crystal & symmetry & system & method & result \\
\hline
AgGaAl$_{4}$S$_{8}$ & P-42m, #111 & temp. 300 K & r2SCAN & third-order force as a percentage of the second-order force for classical thermal displacements 17; percentage of the inverse lifetime of heat-carrying phonons due to four-phonon collisions 14; percentage contribution of tunneling to thermal conductivity 6 \\
Ca$_{3}$InN$_{3}$ & Cmcm, #63 & temp. 300 K & r2SCAN & third-order force as a percentage of the second-order force for classical thermal displacements 17; percentage of the inverse lifetime of heat-carrying phonons due to four-phonon collisions 7; percentage contribution of tunneling to thermal conductivity 6 \\
Eu$_{2}$GeOsO$_{8}$ & C2, #5 & temp. 600 K & r2SCAN & third-order force as a percentage of the second-order force for classical thermal displacements 22; percentage of the inverse lifetime of heat-carrying phonons due to four-phonon collisions 9; percentage contribution of tunneling to thermal conductivity 18 \\
La$_{3}$BO$_{3}$N$_{2}$ & Pnma, #62 & temp. 300 K & r2SCAN & third-order force as a percentage of the second-order force for classical thermal displacements 13; percentage of the inverse lifetime of heat-carrying phonons due to four-phonon collisions 9; percentage contribution of tunneling to thermal conductivity 16 \\
La$_{3}$Y$_{2}$Ga$_{3}$O$_{12}$ & Ia-3d, #230 & temp. 300 K & r2SCAN & third-order force as a percentage of the second-order force for classical thermal displacements 16; percentage of the inverse lifetime of heat-carrying phonons due to four-phonon collisions 3; percentage contribution of tunneling to thermal conductivity 19 \\
ordered MgHf$_{0.5}$Zr$_{0.5}$N$_{2}$ & P2/m, #10 & temp. 600 K & r2SCAN & third-order force as a percentage of the second-order force for classical thermal displacements 15; percentage of the inverse lifetime of heat-carrying phonons due to four-phonon collisions 12; percentage contribution of tunneling to thermal conductivity 9 \\
PdSnS & P2$_{1}$3, #198 & temp. 300 K & r2SCAN & third-order force as a percentage of the second-order force for classical thermal displacements 18; percentage of the inverse lifetime of heat-carrying phonons due to four-phonon collisions 4; percentage contribution of tunneling to thermal conductivity 1 \\
BiCuSnS$_{4}$ & Imma, #74 & temp. 300 K & r2SCAN & third-order force as a percentage of the second-order force for classical thermal displacements 20; percentage of the inverse lifetime of heat-carrying phonons due to four-phonon collisions 11; percentage contribution of tunneling to thermal conductivity 16 \\
NaScP$_{2}$S$_{6}$ & Fdd2, #43 & temp. 600 K & r2SCAN & third-order force as a percentage of the second-order force for classical thermal displacements 23; percentage of the inverse lifetime of heat-carrying phonons due to four-phonon collisions 20; percentage contribution of tunneling to thermal conductivity 42 \\
TlTmTe$_{2}$ & R-3m, #166 & temp. 300 K & r2SCAN+rVV10 & third-order force as a percentage of the second-order force for classical thermal displacements 22; percentage of the inverse lifetime of heat-carrying phonons due to four-phonon collisions 18; percentage contribution of tunneling to thermal conductivity 6 \\
Ni$_{7}$PtSi$_{8}$ & P-1, #2 & temp. 600 K & r2SCAN & third-order force as a percentage of the second-order force for classical thermal displacements 25; percentage of the inverse lifetime of heat-carrying phonons due to four-phonon collisions 4 \\
AgCuGaF$_{6}$ & C2/c, #15 & temp. 300 K & r2SCAN & third-order force as a percentage of the second-order force for classical thermal displacements 22; percentage of the inverse lifetime of heat-carrying phonons due to four-phonon collisions 17; percentage contribution of tunneling to thermal conductivity 33 \\
vaterite-type erbium orthoborate & C2/c, #15 & temp. 300 K & r2SCAN & third-order force as a percentage of the second-order force for classical thermal displacements 12; percentage of the inverse lifetime of heat-carrying phonons due to four-phonon collisions 7; percentage contribution of tunneling to thermal conductivity 7 \\
ordered CrSI$_{0.5}$Br$_{0.5}$ & Pmm2, #25 & temp. 600 K & r2SCAN+rVV10 & third-order force as a percentage of the second-order force for classical thermal displacements 23; percentage of the inverse lifetime of heat-carrying phonons due to four-phonon collisions 18; percentage contribution of tunneling to thermal conductivity 3 \\
α-gallium(III) oxide & R-3c, #167 & temp. 300 K & r2SCAN & third-order force as a percentage of the second-order force for classical thermal displacements 13; percentage of the inverse lifetime of heat-carrying phonons due to four-phonon collisions 5; percentage contribution of tunneling to thermal conductivity 4 \\
Rb4LaCe3S8 & R-3m & at 600 K & r2SCAN+rVV10 & third-order force as a percentage of the second-order force for classical thermal displacements 27; percentage of the inverse lifetime of heat-carrying phonons due to four-phonon collisions 15 \\
ScSiTe$_{3}$ & P-31m, #162 & temp. 600 K & r2SCAN+rVV10 & third-order force as a percentage of the second-order force for classical thermal displacements 26; percentage of the inverse lifetime of heat-carrying phonons due to four-phonon collisions 11; percentage contribution of tunneling to thermal conductivity 5 \\
Cu$_{4}$O(PO$_{4}$)$_{2}$ & Pnma, #62 & temp. 300 K & r2SCAN & third-order force as a percentage of the second-order force for classical thermal displacements 15; percentage of the inverse lifetime of heat-carrying phonons due to four-phonon collisions 23; percentage contribution of tunneling to thermal conductivity 43 \\
SrSc$_{2}$S$_{4}$ & Pnma, #62 & temp. 300 K & r2SCAN & third-order force as a percentage of the second-order force for classical thermal displacements 17; percentage of the inverse lifetime of heat-carrying phonons due to four-phonon collisions 5; percentage contribution of tunneling to thermal conductivity 9 \\
CuCrSnS$_{4}$ & Imma, #74 & temp. 300 K & r2SCAN & third-order force as a percentage of the second-order force for classical thermal displacements 17; percentage of the inverse lifetime of heat-carrying phonons due to four-phonon collisions 8; percentage contribution of tunneling to thermal conductivity 2 \\
HgBeSe$_{2}$ & Pna2$_{1}$, #33 & temp. 300 K & r2SCAN & third-order force as a percentage of the second-order force for classical thermal displacements 22; percentage of the inverse lifetime of heat-carrying phonons due to four-phonon collisions 20; percentage contribution of tunneling to thermal conductivity 11 \\
FrLiPo & P4/nmm, #129 & temp. 300 K & r2SCAN+rVV10 & third-order force as a percentage of the second-order force for classical thermal displacements 26; percentage of the inverse lifetime of heat-carrying phonons due to four-phonon collisions 14; percentage contribution of tunneling to thermal conductivity 6 \\
Nd3MnAlS7 & #173 & T/K = 300 & r2SCAN & third-order force as a percentage of the second-order force for classical thermal displacements 18; percentage of the inverse lifetime of heat-carrying phonons due to four-phonon collisions 5; percentage contribution of tunneling to thermal conductivity 12 \\
Ta$_{2}$Co & I4/mcm, #140 & temp. 300 K & r2SCAN & third-order force as a percentage of the second-order force for classical thermal displacements 11; percentage of the inverse lifetime of heat-carrying phonons due to four-phonon collisions 5; percentage contribution of tunneling to thermal conductivity 0.00 \\